Computed values

Calculations on a neutral Si vacancy (site 2 of 4) in TiTaSi4 in Amm2 (30-atom cell, from the pure elements) with GGA-PBEsol yield a defect formation energy of -0.2 eV.
Calculations on the N_O defect in PbSb2O6-type CaSb2O6 (x_N = 16.7%) with GGA-PBE yield a net magnetic moment of the simulation cell (spin only) of 1 μ_B and a largest local magnetic moment (spin contribution) of 0.675 μ_B.